Computed values

Formula, Space group, System, Functional, Remark, Result
amorphous In2O3, -, "O atom (bonded to 5 In at 2.25 to 2.44 Å), defect-free, quenched sample 3", r2SCAN with semicore states, such values missed their lab check; a learned potential made the glass, C_Q(¹⁷O) 2.69 MHz
gas-phase dissociative ionization e⁻ + SnMe2Et → SnMe2⁺ + C2H5 + 2 e⁻, -, -, PBE0-D3(BJ)//ωB97X-D3(BJ), not checked against measurements, 0 K thermochemical threshold energy 9.05 eV
reaction Mo(CH3NCH2)(N(CH3)2)* → Mo(N(CH3)2)* + CH3NCH2* on Mo(321), -, -, r2SCAN+rVV10//rev-vdW-DF2, this method puts whole depositions too far uphill, reaction energy with each species adsorbed separately 0.08 eV
OH-terminated amorphous SiO₂ (4.1 OH nm⁻²), -, "Mo(CO)6 adsorbed on a full inhibitor layer of trimethoxy(phenyl)silane (bound by SiPh(OMe)3 + H* → SiC8H11O2* + CH4O; 2.1 per nm²), 1.45 nm² cell", ωB97M-V//r2SCAN+rVV10, not checked against measurements; one patch of a glass that a learned potential made; the slab has a lower form, "energy of molecular adsorption, with negative values meaning bound -0.66 eV"
bare Cu₂O(111) surface, -, "ligand transfer O* + SF4 → O-SF3* + F*, which hands F to a top Cu atom (originally bonded to 1 O), 1.24 nm² cell", r2SCAN+rVV10, not checked against measurements; a barrierless path may exist; much of the barrier may be the way back from a partly reacted state, activation barrier relative to the adsorbed state 0.64 eV; energy of the TS referenced to the separated reactants -0.34 eV
gas-phase reaction Zr(NMe2)4 + HF → ZrF(NMe2)3 + HNMe2, -, -, CCSD(T)//PBE0-D3(BJ), not checked against measurements, enthalpy change of the reaction at 298 K -111.7 kJ mol⁻¹
beta-Si₃N₄, P6₃/m, "La dopant on a Si site, with the pure elements as reservoirs", HSE06 hybrid DFT, a hybrid suits this metal reservoir poorly; not checked against measurements, defect formation enthalpy with the Fermi energy at midgap 3.53 eV; thermodynamically stable charge state at EF = E_VBM + Eg/2 -1 e; formation energy in the 0 charge state with the Fermi level at the valence band maximum 4.59 eV; formation energy in the -1 charge state with the Fermi level at the valence band maximum 6.41 eV
reaction Ru(cyclo[CH2CHCHCHCHCH])(PhEt)* → Ru(PhEt)* + cyclo[CH2CHCHCHCHCH]* on Ru(0001), -, PhEt: ethylbenzene, optB88-vdW//rev-vdW-DF2, "the same calculation in rev-vdW-DF2 missed its lab check; the saddle has no imaginary mode on a rigid slab; the barrier may be far too high, as the path may not begin at the reactant's lowest pose; DFT didn't follow the whole path", "ETS − EIS, with the adsorbed reactant as initial state 1.00 eV"
Al/Ir-terminated IrAl(110) with adsorbed CH₂CHCCH, -, -, rev-vdW-DF2, -, "d(C_ads–Ir_surf), shortest 2.08 Å; d(C_ads–Al_surf), shortest 2.23 Å; longest carbon-hydrogen bond length in the adsorbate 1.10 Å; length of the longest C-C bond within the adsorbed species 1.51 Å"
wurtzite GaN, P63mc, "interstitial N, net spin 1 μB at charge 0 and 0 μB at charge -1", DD-r2SCAN, such values missed their lab check, "relaxation energy in charge state 0, from the equilibrium geometry of charge state -1 0.75 eV; S (q = 0, from the q = -1 geometry) 14; effective vibrational energy ħΩ of the charge 0 state along the 0/-1 configuration coordinate 48 meV; relaxation energy in charge state -1, from the equilibrium geometry of charge state 0 0.74 eV; S (q = -1, from the q = 0 geometry) 14; effective vibrational energy ħΩ of the charge -1 state along the 0/-1 configuration coordinate 47 meV"
layered hexagonal (held flat) GaN with Sc on 33.3% of the cation sites, -, "clamped to the wurtzite phase's (0001) plane at 0% biaxial strain, one quasi-random Ga32Sc16N48 cell", HSE06 on r2SCAN+rVV10 geometries, this method missed its lab check, theoretical bandgap energy (counting any defect levels) 3.2 eV
asymmetric Σ3 [1-10] tilt boundary joining the (552) and (112) planes of two body-centred cubic niobium grains, -, -, RPBE, the same calculation in r2SCAN missed its lab check, specific grain boundary energy 1.183 J/m²
bare cobalt(0001), -, "tricarbonyl(trimethylenemethane)ruthenium adsorbed on a full inhibitor layer of aniline (bound by aniline → C6H6N* + ½ H2; 2.0 per nm²), less one molecule per cell,, 1.47 nm² cell", r2SCAN+rVV10, -, "shortest carbon–cobalt distance, from the molecule to the surface 2.15 Å; Ru height of the precursor above the pristine layer's top heavy atom 1.9 Å; Bader charge of the adsorbate -1.01 e"
bare SrO-terminated tetragonal SrTiO₃(001), -, "etch step CF4(g) → CF3 (on 1 O and 1 Sr) + F (on 4 Sr and 1 Ti) (CF4 breaking its C-F bond), 1.21 nm² cell", HSE06-D3(BJ)//r2SCAN+rVV10, not checked against measurements, "adsorption energy of the reactant in the initial state, negative when bound -0.27 eV; reaction energy from the separated reactants to the product -3.24 eV"
gas-phase dissociative electron attachment e⁻ + GaMe2(SiMe3) → GaMe(SiMe3)⁻ + CH3, -, -, B2GP-PLYP-D3(BJ)//ωB97X-D3(BJ), not checked against measurements, 0 K thermochemical threshold energy 2.02 eV
wurtzite AlN with Sc on 25% of the cation sites, -, "(0001) film at +3% biaxial strain, one quasi-random Al36Sc12N48 cell, lowest unconstrained path found for polarization reversal in 48 formula units", DFT (PBEsol), not checked against measurements, "transition-state energy for polarization switching, relative to the initial polar state 49.1 meV per formula unit"